DFT results

Ag substituting for Pd in SrPdSb (space group P63/mmc) (1 in 12) was studied in PET-MAD-S 1.6 (machine-learned potential), where its ΔE_sub equals 0.52 eV.
Bi substituting for Te (site 5 of 5) in Ge2Sb4Se3Te5 (space group Cm) (1 in 15) was studied in r²SCAN+rVV10, where its ΔE_sub equals 0.46 eV.